Simulation summary

SrCaZnP2 (space group Cmc21) (-3% biaxial strain in the (001) plane) was studied in DFT-r2SCAN, where its strain energy equals 16.40 meV per atom and its avg. in-plane stress (+ = tension) equals -3.807 GPa.